DFT results

N12 gives Mn4Fe2Pt2PdNi in I4mm a net spin moment of 1.87 μB per atom.
r2SCAN meta-GGA predicts that BaSr3V2O8 in Amm2 has a net spin moment of 0.14 μB per atom.
DFT (PBEsol) predicts that CeCoSb2 in P4/nmm has a net spin moment of 0.20 μB per atom.
HSE06 hybrid DFT predicts that the (100) surface plane of CaMn2NP in Cmcm (5.3 Å film) has a net spin moment of 1.54 μB per atom.